Calculated properties

MS0 gives CuPbF$_6$ (No. 2) a largest single-site spin moment (m$_{max}$) of 0.820 Bohr magnetons. DFT (r2SCAN) predicts that a Pb$_{\mathrm{Sb}}$ center in Cs$_3$SbTe$_3$ (No. 160) (1 in 4) has a net magnetic moment of the simulation cell (spin only) of 1 Bohr magnetons and a largest single-site spin moment (m$_{max}$) of 0.148 Bohr magnetons. DFT (r2SCAN) gives HgIn2PbCl4 (C2/m) an electron band mass of 0.41 m₀. DFT (r2SCAN) gives a neutral C$_{\mathrm{N}}$ center in Ti$_6$CN$_2$O$_3$ (No. 2) (36-atom cell, from the pure elements) a defect formation energy of 1.36 eV. PBEsol+D3(BJ) predicts that a (010)-oriented Ga$_3$AlBAs$_5$ surface (No. 8) (3.9 Å film) has a CBM depth below vacuum of 3.64 eV. DFT (r2SCAN) predicts that a neutral Ta vacancy in TaCuGaAl (Pmmm) (32-atom cell) has a DOS within ~0.4 eV of E$_F$ of 0.268 states/eV per atom. DFT (r2SCAN) predicts that ZrTi$_2$VN$_4$ (No. 22) has a DOS within ~0.4 eV of E$_F$ of 0.384 states/eV per atom and a largest single-site spin moment (m$_{max}$) of 1.848 Bohr magnetons. DFT (PBEsol) predicts that Cd substituting for In in TmPd2In (Fm-3m) (12.5% Cd) has a DOS within ~0.4 eV of E$_F$ of 2.078 states/eV per atom, a spin polarization P close to the Fermi level of -75.78 %, a net magnetic moment of the simulation cell (spin only) of 11.7 Bohr magnetons and a largest single-site spin moment (m$_{max}$) of 1.456 Bohr magnetons. hybrid DFT (HSE06) gives MgHg$_3$S$_3$Se (No. 160) a calculated E$_g$^dir of 0.490 eV. MS1 gives Li$_2$SrO$_2$ (No. 164) a volume of 12.1 Å3/atom. DFT (PBEsol) gives CsRbSr$_2$Cl$_6$ (No. 65) a volume of 33.5 Å3/atom. DFT (r2SCAN) predicts that TlSbTeO$_6$ (No. 149) has a unit cell dimension a of 5.261 Å, a c lattice constant of 6.278 Å, a ρ of 6.066 g/cm3, an average nearest-neighbor distance ⟨d$_{NN}$⟩ of 2.053 Å and a shortest interatomic distance of 1.944 Å. HISS gives a (11$\bar{2}$0)-oriented Pb$_4$CdS$_3$Se$_2$ surface (No. 160) (4.2 Å film) a calculated E$_g$^dir of 2.845 eV. r2SCAN+rVV10 gives Ta$_5$Fe (No. 12) a DOS within ~0.4 eV of E$_F$ of 0.899 states/eV per atom, a spin polarization P close to the Fermi level of -1.57 % and a largest single-site spin moment (m$_{max}$) of 1.631 Bohr magnetons. r2SCAN+D4+SOC predicts that a neutral V$_{\mathrm{Ga}}$ center (site 1 of 2) in La$_5$Ga$_4$Al (No. 123) (40-atom cell) has a DOS within ~0.4 eV of E$_F$ of 0.637 states/eV per atom. DFT (PBEsol) gives a (110)-oriented MnFeGa surface (No. 107) (5.5 Å film) (remark: doubtful) an average nearest-neighbor distance ⟨d$_{NN}$⟩ of 2.386 Å, a geometric slab thickness excluding atomic radii of 4.238 Å and a shortest interatomic distance of 2.327 Å.